Simulation summary

DD-RSH-CAM predicts that Sr2Ag2AsPO8 in Amm2, No. 38 has a calculated electronic band gap of 5.47 eV. HSE gives NbRh2Al in P4/mmm, No. 123 a calculated electronic band gap of 0.00 eV. r2SCAN+SOC predicts that Ti3Sn in Pm-3m, No. 221 ((001)-plane biaxial strain: +0.8%) has a calculated electronic band gap of 0.00 eV. LAK predicts that Ta2Zr5 in I4/mmm, No. 139 has a calculated electronic band gap of 0.00 eV.